{"formula": "In2GaP2As", "sg": "Cm", "case": "(010) surface, 10.2 Å film", "xc": "DFT (r2SCAN)", "electron affinity [eV]": 4.02}
{"formula": "PbZrO3", "sg": "Imma", "case": "Au substituting for Pb, 1 in 8", "xc": "BEEF-vdW", "remark": "doubtful: it includes the strain energy of another functional's geometry", "ΔE_sub [eV]": 4.23}